At the SCAN+rVV10 level, rhombohedral CaOsF6 in R-3m shows a magnetic moment of 0.2 μB per atom.